First-principles data

Within HSE06 on r²SCAN geometries, an In atom (bonded to 5 O at 2.02 to 2.22 Å) in non-crystalline In–Ga–Zn oxide with [In]:[Ga]:[Zn] = 4:1:1 (pristine, quenched model 5) (remark: such values missed their lab check, which had only other elements; a learned potential made the glass) is found to have a quadrupole coupling C_Q of ¹¹⁵In of 158 MHz. Within HSE06 on r²SCAN geometries, an In atom (bonded to 5 O; to 6 O without the defect; 2.65 Å from the defect) at an O vacancy (charge 0; the missing O was bonded to 2 In and 2 Ga; nearest metals Ga at 1.6 Å, Ga at 1.7 Å, In at 2.6 Å, In at 2.8 Å and Ga at 3.4 Å) in amorphous In-Ga oxide (In:Ga = 2:1) (remark: such values missed their lab check, which had only other elements; a learned potential made the glass; includes a lasting rearrangement of the glass) is found to have a quadrupole coupling C_Q of ¹¹⁵In of 223 MHz. Within LAK on r²SCAN geometries, an In atom (neighbours O at 2.06, 2.08, 2.16, 2.25 and 2.40 Å; nearest metal Zn at 3.23 Å; 2.36 Å from the defect) at interstitial H (charge +1; as a hydroxyl; nearest metals In at 2.4 Å, Zn at 2.4 Å, Zn at 2.5 Å, Zn at 2.6 Å and Zn at 2.7 Å) in non-crystalline In–Ga–Zn oxide with [In]:[Ga]:[Zn] = 2:1:3 (remark: such values missed their lab check, which had only other elements; a learned potential made the glass) is found to have a quadrupole coupling C_Q of ¹¹⁵In of -219 MHz and a field-gradient asymmetry η of 0.88. Within HSE06 on r²SCAN geometries, an In atom (bonded to 5 O; 3.53 Å from the defect) at interstitial H (charge +1; as a hydroxyl; nearest metals Zn at 2.3 Å, Ga at 2.5 Å, Zn at 2.5 Å, In at 2.7 Å and Ga at 2.9 Å) in non-crystalline In–Ga–Zn oxide with [In]:[Ga]:[Zn] = 2:1:2 (remark: such values missed their lab check, which had only other elements; a learned potential made the glass) is found to have a quadrupole coupling C_Q of ¹¹⁵In of 241 MHz. Within DFT-r2SCAN, an In atom (bonded to 5 O at 2.04 to 2.27 Å) in non-crystalline In–Ga–Zn oxide with [In]:[Ga]:[Zn] = 1:4:1 (pristine, quenched model 7) (remark: such values missed their lab check, which had only other elements; a learned potential made the glass; the sign means little, as η is near 1) is found to have a quadrupole coupling C_Q of ¹¹⁵In of -106 MHz and a field-gradient asymmetry η of 0.92. Within HSE06 on r²SCAN geometries, an In atom (bonded to 5 O; to 6 O without the defect; 2.31 Å from the defect) at an O vacancy with one H 4.6 Å away (charge -1; as H on metal; the missing O was bonded to 3 In and 1 Zn; the metals nearest to the vacant site are In at 1.7 Å, In at 2.3 Å, In at 2.5 Å, In at 2.5 Å and Zn at 3.5 Å) in non-crystalline In-Zn oxide of metal composition In:Zn = 1:1 (remark: such values missed their lab check, which had only other elements; a learned potential made the glass; it may ionize in a larger cell; metals trap two of the electrons, and in HSE06 such forms are almost never as stable as charge +1) is found to have a quadrupole coupling C_Q of ¹¹⁵In of 273 MHz. Within HSE06 on r²SCAN geometries, an In atom (bonded to 6 O; 3.83 Å from the defect) at an O vacancy (charge +2; the missing O was bonded to 2 In and 2 Zn; nearest metals Zn at 2.3 Å, In at 2.4 Å, In at 2.4 Å, Zn at 2.7 Å and In at 3.8 Å) in amorphous In-Zn oxide (In:Zn = 5:1) (remark: such values missed their lab check, which had only other elements; a learned potential made the glass) is found to have a quadrupole coupling C_Q of ¹¹⁵In of 194 MHz. An In atom (bonded to 4 O; to 5 O without the defect; 2.63 Å from the defect) at an O vacancy (charge +2; the missing O was bonded to 3 In and 1 Ga; nearest metals In at 2.3 Å, Ga at 2.4 Å, In at 2.6 Å, In at 2.8 Å and In at 3.8 Å) in non-crystalline In-Ga oxide of metal composition In:Ga = 1:1 was studied in HSE06 on r²SCAN geometries (remark: such values missed their lab check, which had only other elements; a learned potential made the glass), where its quadrupole coupling C_Q of ¹¹⁵In equals 273 MHz. Within DFT-r2SCAN, an In atom (with a share of the trapped electrons; neighbours O at 2.11, 2.15 and 2.17 Å; nearest metal In at 2.71 Å; 2.01 Å from the defect) at an O vacancy with one H 3.7 Å away (charge -1; as H on metal; the missing O was bonded to 2 In and 1 Ga; the metals nearest to the vacant site are In at 2.0 Å, In at 2.0 Å, In at 3.4 Å, In at 3.4 Å and In at 3.5 Å) in non-crystalline In-Ga oxide of metal composition In:Ga = 3:1 (remark: such values missed their lab check, which had only other elements; a learned potential made the glass; metals trap two of the electrons, and in HSE06 such forms are almost never as stable as charge +1) is found to have a quadrupole coupling C_Q of ¹¹⁵In of -471 MHz and a field-gradient asymmetry η of 0.06. Within LAK on r²SCAN geometries, an In atom (bonded to 6 O; 3.85 Å from the defect) at interstitial H (charge -1; as H on metal; nearest metals In at 1.8 Å, In at 2.2 Å, In at 2.8 Å, Ga at 3.6 Å and In at 3.6 Å) in non-crystalline In–Ga–Zn oxide with [In]:[Ga]:[Zn] = 3:1:1 (remark: such values missed their lab check, which had only other elements; a learned potential made the glass; the structure isn't a minimum in HSE06; usually not the lowest form at this charge; includes a lasting rearrangement of the glass) is found to have a quadrupole coupling C_Q of ¹¹⁵In of 135 MHz. An In atom (neighbours O at 2.06, 2.16, 2.19 and 2.25 Å; H at 1.76 Å; nearest metal Zn at 3.12 Å; 1.76 Å from the defect) at interstitial H (charge -1; as H on metal; nearest metals In at 1.8 Å, In at 2.8 Å, Zn at 2.9 Å, Ga at 3.2 Å and In at 3.2 Å) in amorphous In-Ga-Zn oxide (In:Ga:Zn = 10:1:1) was studied in DFT-r2SCAN (remark: such values missed their lab check, which had only other elements; a learned potential made the glass; usually not the lowest form at this charge; includes a lasting rearrangement of the glass), where its quadrupole coupling C_Q of ¹¹⁵In equals -278 MHz and its field-gradient asymmetry η equals 0.46. An In atom (bonded to 6 O at 2.08 to 2.46 Å) in non-crystalline In–Ga–Zn oxide with [In]:[Ga]:[Zn] = 3:2:1 (pristine, quenched model 4) was studied in HSE06 on r²SCAN geometries (remark: such values missed their lab check, which had only other elements; a learned potential made the glass), where its quadrupole coupling C_Q of ¹¹⁵In equals -309 MHz. Within DFT-r2SCAN, an In atom (bonded to 5 O; 2.83 Å from the defect) at interstitial H (charge +1; as a hydroxyl; nearest metals In at 2.6 Å, In at 2.6 Å, In at 2.7 Å, In at 2.7 Å and In at 2.8 Å) in non-crystalline In–Ga–Zn oxide with [In]:[Ga]:[Zn] = 5:1:3 (remark: such values missed their lab check, which had only other elements; a learned potential made the glass; the sign means little, as η is near 1) is found to have a quadrupole coupling C_Q of ¹¹⁵In of -214 MHz and a field-gradient asymmetry η of 0.92. Within HSE06 on r²SCAN geometries, an In atom (bonded to 5 O; 3.20 Å from the defect) at an O vacancy holding two H (charge 0; as two H on metals; the missing O was bonded to 1 In and 3 Zn; nearest metals Zn at 1.8 Å, In at 1.8 Å, Zn at 2.2 Å, Zn at 2.7 Å and In at 3.2 Å) in amorphous In-Zn oxide (In:Zn = 1:2) (remark: such values missed their lab check, which had only other elements; a learned potential made the glass) is found to have a quadrupole coupling C_Q of ¹¹⁵In of 286 MHz. An In atom (with a share of the trapped electrons; neighbours O at 2.05, 2.16, 2.20, 2.31 and 2.42 Å; nearest metal Zn at 2.98 Å; 2.14 Å from the defect) at an O vacancy with one H 3.4 Å away (charge -1; as H on metal; the missing O was bonded to 1 In, 1 Ga and 2 Zn; the metals nearest to the vacant site are In at 1.4 Å, In at 2.1 Å, In at 2.1 Å, Zn at 3.0 Å and Ga at 3.4 Å) in non-crystalline In–Ga–Zn oxide with [In]:[Ga]:[Zn] = 4:2:3 was studied in DFT-r2SCAN (remark: such values missed their lab check, which had only other elements; a learned potential made the glass; metals trap two of the electrons, and in HSE06 such forms are almost never as stable as charge +1), where its quadrupole coupling C_Q of ¹¹⁵In equals -213 MHz and its field-gradient asymmetry η equals 0.36. Within DFT-r2SCAN, an In atom (bonded to 6 O; 2.72 Å from the defect) at an O vacancy (charge +2; the missing O was bonded to 1 In, 2 Ga and 1 Zn; nearest metals In at 2.0 Å, Ga at 2.3 Å, Zn at 2.4 Å, Ga at 2.4 Å and In at 2.7 Å) in non-crystalline In–Ga–Zn oxide with [In]:[Ga]:[Zn] = 1:3:2 (remark: such values missed their lab check, which had only other elements; a learned potential made the glass; includes a lasting rearrangement of the glass) is found to have a quadrupole coupling C_Q of ¹¹⁵In of 292 MHz and a field-gradient asymmetry η of 0.65.